Computed values

We ran DFT-HSE06 on a Si vacancy near the interface of HfO$_{2}$/SiO$_{2}$ on (110)-oriented Si (on the Si side, 4.4 Å from interface 1 (SiO$_{2}$ on the top (110) face of Si), site with 4 Si nearest neighbors) (remark: one site in one model; a nearby site is lower; a lower state of another sort isn't counted; this method missed its lab check) and found that its vertical transition level relative to the Si valence band maximum, q = 0 → -1 is 1.01 eV, its Franck-Condon relaxation energy in charge state -1 after the vertical transition from 0 is 0.28 eV, its vertical transition level relative to the Si valence band maximum, q = -1 → 0 is 0.32 eV, its Franck-Condon relaxation energy in charge state 0 after the vertical transition from -1 is 0.41 eV and its ΔQ between the relaxed geometries of charge states 0 and -1 is 9.5 amu^½ Å.
We ran DFT-HSE06 on N vacancy close to the Si(001)/Si$_{2}$N$_{2}$O interface (at a depth of 3.3 Å in amorphous Si$_{2}$N$_{2}$O from interface 1, 3-fold coordinated by Si) (remark: one site in one model; this method missed its lab check) and found that its vertical transition level relative to the Si valence band maximum, q = -1 → 0 is 0.16 eV, its Franck-Condon relaxation energy in charge state 0 after the vertical transition from -1 is 0.88 eV and its ΔQ between the relaxed geometries of charge states 0 and -1 is 2.2 amu^½ Å.